formula; symmetry; system; method; remark; formation energy [eV/atom]
Sc4AsSb2Bi; P2/m; -; PET-MAD-S 1.6 (machine-learned potential); -; -1.15
Ga3InP3Sb; #156; -; LDA; -; -0.22
ZrMgK2Se3S; #12; C2/m order with 50% unlike pairs; PBEsol; -; -1.35
PbSn8; #139; -; SevenNet-l3i5 (machine-learned potential); -; 0.05
Al2Au3PdCa2; #156; -; r2SCAN; -; -0.73
SnInLa4Ge4; #83; -; r2SCAN; -; -0.88
ZnAgLaSr; #8; -; MS-B86bl; doubtful: it includes the strain energy of another functional's geometry; -0.22
In8P7Sb; P-4m2; -; LDA; -; -0.19
Hf6CO2; #162; -; HSE06; -; -1.38
Mn2NpGe2; #139; -; LDA; not the ground state; 0.01
VFeAs2O8F2; #2; -; PBEsol; -; -1.57
Co6BSiGe; #174; spins ferromagnetic; mBEEF; doubtful: it includes the strain energy of another functional's geometry; -0.22
Nb2W7; P-3m1; -; HSE06; doubtful: it includes the strain energy of another functional's geometry; -0.06
Ga2Ni5Mn; #139; -; MACE-MPA-0 (machine-learned potential); not the ground state; -0.24
TaNbB4; Cmmm; -; HSE06; doubtful: it includes the strain energy of another functional's geometry; -0.77
Ba4Co; Pm-3m; -; PBEsol; -; 0.24
C5H4P2O3Se2; P-1; -; r2SCAN+D3(BJ); -; -0.12
AuCaP; #187; -; PET-OMat-S (machine-learned potential); -; -0.89
Hg3S2Se; P-4m2; P-4m2 order with 22% unlike pairs; PET-OMat-S (machine-learned potential); -; -0.14
NiCoZr2Si2; #12; -; PET-OMat-S (machine-learned potential); -; -0.82
HfPbO3; #99; -; SevenNet-l3i5 (machine-learned potential); -; -2.57
Ag8Si; I4/mmm; -; OFR2; doubtful: it includes the strain energy of another functional's geometry; 0.09
Ga2B2N3P; #160; -; PBEsol; -; -0.48
Co5PtMo2; #38; -; MACE-MPA-0 (machine-learned potential); -; -0.07
Hg3MgS2Se2; Cmm2; -; PET-MAD-S 1.6 (machine-learned potential); -; -0.56
Ga2Cu2ZrHf; #187; P-6m2 order with 75% unlike pairs; rev-vdW-DF2; doubtful: it includes the strain energy of another functional's geometry; -0.43
LuLaRb2Te4; #10; -; PBEsol; -; -1.36
CuAu2P; #123; -; HSE06; doubtful: it includes the strain energy of another functional's geometry; 0.25
SnW2Ta; #40; -; PBEsol; -; 0.11
VHf2SSe5; Cm; -; r2SCAN; doubtful: it includes the strain energy of another functional's geometry; -1.32
PbAu3La4; #25; -; PBEsol; -; -0.70
Be3Zn4Se3Te4; #160; -; PBEsol; -; -0.49